Formula; Case; Functional; Remark; Result
P21/m Ta2Se3(10-1) on P4mm BaTiO3(110); -; r²SCAN+rVV10; this method failed a lab check: work of separation; work of separation 0.71 J/m²
cubic MgO(100)/cubic Pt(100) junction; -; r²SCAN+rVV10; this method missed its lab check; electronic permittivity of the film along the normal 3.02
PbWO4(101) covered by Pb(111); -; r²SCAN+rVV10 with HSE06 band edges; -; electron barrier 1.78 eV
tetragonal NbGa3(112)/trigonal Sb2Te(0001) junction; -; r²SCAN+rVV10; -; "work of separation 1.09 J/m²; shortest distance across 2.79 Å; contact potential 0.05 eV"
S in place of Si at the interface of CoSi2(001) on Si(001), sevenfold; 1.69×10¹⁴ per cm²; hybrid DFT (HSE06); "another sort of site lies lower; the contact is strongly strained; a lone dopant may differ; an idealized interface; the same calculation in r2SCAN failed its lab check"; "segregation energy (from the interior of Si) -1.35 eV; segregation energy (from the interior of CoSi2) -0.49 eV; partition energy (inside CoSi2 less inside Si) -0.87 eV"
hexagonal CaP(10-10) deposited on orthorhombic OsP2(001); -; r²SCAN+rVV10 with HSE06 band edges; -; "valence offset (film less substrate) -0.03 eV; conduction offset (film less substrate) -0.38 eV"
hexagonal Tm(10-11)/tetragonal Ca4Bi2O(001) junction; -; r²SCAN+rVV10; -; "shortest distance across 3.39 Å; interface dipole 0.78 eV"
tetragonal CdSiAs2(101)/TiO2(110) (P42/mnm) junction; -; r²SCAN+rVV10; -; "work of separation 0.45 J/m²; shortest distance across 2.34 Å; interface dipole -0.26 eV"